DFT results

PBEsol ΔSCF on r2SCAN+rVV10 geometries run on a-SiO2 with OH coverage of 4.1 nm⁻², N atom (in a molecule with no bond to the surface; bonded to 2 C; accepting an H bond from O) of intact adsorbed 1,2,4-triazole, coverage = 0.69/nm2 (remark: its lab check passed, but had no case like this; one small patch, and a learned potential made the glass; the surface is metastable, as it has a lower form) finished: N 1s BE (vs. E_vac of the adsorbate-free surface, one-point calibration to experiment) = 405.40 eV
HSE06 ΔSCF on r2SCAN+rVV10 geometries run on amorphous Si3N4 with 4.3 F and 4.3 NH per nm², surface N atom (bonded to 3 Si; 3.1 Å below the surface's top heavy atom) (remark: its lab check passed, but had no case like this; one small patch, and a learned potential made the glass; the surface is metastable, as it has a lower form) finished: N 1s binding energy (referenced to the vacuum level, calibrated to one measured line) = 402.22 eV